First-principles data

Q: What does HSE06 on r²SCAN geometries give for an O atom (bonded to 1 In, 1 Ga and 1 Zn at 1.83 to 2.16 Å) in non-crystalline InGaZnO₄ (defect-free, quenched sample 2) (remark: such values missed their lab check; a learned potential made the glass)?
A: The quadrupole coupling C_Q of ¹⁷O is 4.99 MHz.